reaction Al(N(CH3)2)2(Me-amd)* → Al(N(CH3)2)2* + Me-amd* on Al/Cu-terminated θ-CuAl2(101), Me-amd: N,N'-dimethylacetamidinate by harmonic transition-state theory on RPBE//rev-vdW-DF2 (remark: the surface itself rearranges) -> base-10 logarithm of the forward reaction rate constant in s⁻¹ at 200 °C 10.2, base-10 logarithm of the forward reaction rate constant in s⁻¹ at 300 °C 10.9, base-10 logarithm of the forward reaction rate constant in s⁻¹ at 400 °C 11.5, log10 k_b (s⁻¹ per site, unit coverages) at 300 °C 9.8, log10 of the fraction of gas-phase collisions with the surface that lead to reaction at 300 °C -11.4
HCHO(ads) → HCO(ads) + H(ads) on Mo(110) at a Br precoverage of 6.2 nm⁻², lateral cell area: 1.12 nm² by harmonic transition-state theory on rev-vdW-DF2 (remark: this method missed its lab check on clean surfaces' barriers) -> base-10 logarithm of the forward reaction rate constant in s⁻¹ at 200 °C 10.7, base-10 logarithm of the forward reaction rate constant in s⁻¹ at 300 °C 11.1, base-10 logarithm of the forward reaction rate constant in s⁻¹ at 400 °C 11.4, log10 k_b (s⁻¹ per site, unit coverages) at 300 °C 4.2
Al(C2H5)3Cl + RuCl3 → Al(C2H5)2Cl + Ru(C2H5)Cl3 reaction with all species adsorbed on Al/Ru-terminated RuAl(110) by harmonic transition-state theory on r2SCAN+rVV10//rev-vdW-DF2 (remark: the same calculation in rev-vdW-DF2 missed its lab check on barriers; a bond is so stretched that an adsorbate may be little more than its pieces; the barrier may be far too high, as the path may not begin at the reactant's lowest pose; no saddle, as the path falls straight to the products; the slab's lower magnetic state isn't used) -> log10(k_f/s⁻¹) at 200 °C, per site at unit coverages 8.5, log10(k_f/s⁻¹) at 300 °C, per site at unit coverages 9.1, log10(k_f/s⁻¹) at 400 °C, per site at unit coverages 9.5
the reaction CHCHCCH(O)CH2CH2CC* → CCHCCH(O)CH2CH2CC* + H* on Ir(100) by harmonic transition-state theory on r2SCAN+rVV10//rev-vdW-DF2 (remark: the same calculation in rev-vdW-DF2 missed its lab check on barriers) -> base-10 logarithm of the forward reaction rate constant in s⁻¹ at 200 °C 3.9, base-10 logarithm of the forward reaction rate constant in s⁻¹ at 300 °C 5.6, base-10 logarithm of the forward reaction rate constant in s⁻¹ at 400 °C 6.8, log10 k_b (s⁻¹ per site, unit coverages) at 300 °C 6.1
Rh–O bond cleavage in adsorbed RhO on Rh(100), leaving Rh* and O* by harmonic transition-state theory on RPBE//rev-vdW-DF2 -> base-10 logarithm of the forward reaction rate constant in s⁻¹ at 200 °C 10.4, base-10 logarithm of the forward reaction rate constant in s⁻¹ at 300 °C 10.8, base-10 logarithm of the forward reaction rate constant in s⁻¹ at 400 °C 11.2, log10 k_b (s⁻¹ per site, unit coverages) at 300 °C 9.0
CH3OH* dissociation into CH3* and OH* on O-precovered Ru(0001) (5.9 O/nm²), lateral cell area: 1.02 nm² by harmonic transition-state theory on rev-vdW-DF2 (remark: this method missed its lab check on clean surfaces' barriers) -> base-10 logarithm of the forward reaction rate constant in s⁻¹ at 200 °C -6.4, base-10 logarithm of the forward reaction rate constant in s⁻¹ at 300 °C -2.9, base-10 logarithm of the forward reaction rate constant in s⁻¹ at 400 °C -0.5, log10 k_b (s⁻¹ per site, unit coverages) at 300 °C -3.6, log10(reaction probability per collision from the gas) at 300 °C, site blocking by the layer ignored -11.1
reaction Ni(iPr-dad)2* → Ni(iPr-dad)* + iPr-dad* on Al/Ni-terminated NiAl(110) precovered with 1.8 CH3CH(CH2)CH3 per nm², 1.64 nm² cell, iPr-dad: 1,4-diisopropyl-1,4-diazabutadiene by harmonic transition-state theory on r2SCAN+rVV10//rev-vdW-DF2 (remark: the same calculation in rev-vdW-DF2 missed its lab check on clean surfaces' barriers; DFT didn't follow the whole path; may be too fast, as any rise to the separated fragments isn't counted) -> base-10 logarithm of the forward reaction rate constant in s⁻¹ at 200 °C 4.6, base-10 logarithm of the forward reaction rate constant in s⁻¹ at 300 °C 5.6, base-10 logarithm of the forward reaction rate constant in s⁻¹ at 400 °C 6.4
reaction Mo(N(CH3)2)4* → Mo(CH3NCH2)(N(CH3)2)3* + H* on Si-terminated tetragonal MoSi2(112) precovered with 4.8 H per nm², lateral cell area: 1.65 nm² by harmonic transition-state theory on rev-vdW-DF2 (remark: this method missed its lab check on clean surfaces' barriers; the surface itself rearranges; may be too fast, as any rise to the separated fragments isn't counted) -> base-10 logarithm of the forward reaction rate constant in s⁻¹ at 200 °C 4.8, base-10 logarithm of the forward reaction rate constant in s⁻¹ at 300 °C 6.3, base-10 logarithm of the forward reaction rate constant in s⁻¹ at 400 °C 7.4
the reaction Ta(CH3)3Cl2* + H* → Ta(CH3)3Cl* + HCl* on Si-terminated TaSi2(10-12) precovered with 13.8 H per nm², 1.53 nm² cell by harmonic transition-state theory on rev-vdW-DF2 (remark: this method missed its lab check on clean surfaces' barriers; the surface itself rearranges; the layer rearranges into a higher form than its reference, and a lower one may exist; may be too fast, as any rise to the separated fragments isn't counted) -> log10(k_f/s⁻¹) at 200 °C, per site at unit coverages -8.1, log10(k_f/s⁻¹) at 300 °C, per site at unit coverages -4.3, log10(k_f/s⁻¹) at 400 °C, per site at unit coverages -1.7
loss of one H atom from adsorbed CHN(CH)CHCHN to the Co/Si-terminated CoSi2(110) surface, leaving CHN(C)CHCHN* and H* by harmonic transition-state theory on rev-vdW-DF2 (remark: this method missed its lab check on barriers) -> base-10 logarithm of the forward reaction rate constant in s⁻¹ at 200 °C 4.5, base-10 logarithm of the forward reaction rate constant in s⁻¹ at 300 °C 6.0, base-10 logarithm of the forward reaction rate constant in s⁻¹ at 400 °C 7.1
reaction SiCH3* → CH3* + Si* on Ni-terminated δ-Ni2Si(100) (axes b < a < c) precovered with 13.4 Si per nm², lateral cell area: 1.05 nm² by harmonic transition-state theory on r2SCAN+rVV10//rev-vdW-DF2 (remark: the same calculation in rev-vdW-DF2 missed its lab check on clean surfaces' barriers; the surface itself rearranges) -> base-10 logarithm of the forward reaction rate constant in s⁻¹ at 200 °C -2.7, base-10 logarithm of the forward reaction rate constant in s⁻¹ at 300 °C 0.0, base-10 logarithm of the forward reaction rate constant in s⁻¹ at 400 °C 1.9, log10 k_b (s⁻¹ per site, unit coverages) at 300 °C -6.3
elementary step cyclo[CH(SiCl2)CHCHCHCH]* → cyclo[CH(SiCl)CHCHCHCH]* + Cl* on C54-type TiSi2(131) with mixed Si/Ti termination (lattice setting a < b < c) by harmonic transition-state theory on rev-vdW-DF2 (remark: this method missed its lab check on barriers; the saddle has no imaginary mode on a rigid slab; the barrier may be too low, as DFT didn't follow the whole path) -> base-10 logarithm of the forward reaction rate constant in s⁻¹ at 200 °C 11.6, base-10 logarithm of the forward reaction rate constant in s⁻¹ at 300 °C 11.8, base-10 logarithm of the forward reaction rate constant in s⁻¹ at 400 °C 12.0, log10 k_b (s⁻¹ per site, unit coverages) at 300 °C 6.9